Computed values

Q: What does r²SCAN give for the point defect H_O in ZrPbO3 [Pbam, no. 55] (on the 4g site with 2 Zr + 1 Pb neighbours at a mean 2.21 Å)?
A: The shortest H–Zr bond length, q = +1 is 2.21 Å, the distance of the H atom from the lattice site, charge +1 is 0.01 Å, the shortest H–Zr bond length, q = -1 is 2.15 Å and the distance of the H atom from the lattice site, charge -1 is 1.17 Å.

Task: estimate the HSE result for the Au_Si–O_i complex in diamond cubic Si (charge 0, spin 1/2, about Cs symmetry, nucleus: Si with 4 Si at 2.35 to 2.36 Å, 2.36 Å from the atom with the most spin, mean of 2 alike).
Answer: Voronoi spin population of the atom 0.041 electrons, net s-electron spin within the atom's projector augmented-wave sphere 0.002 electrons, p-orbital spin population in the atom's PAW sphere 0.011 electrons and integrated d spin density inside the atomic PAW sphere 0.004 electrons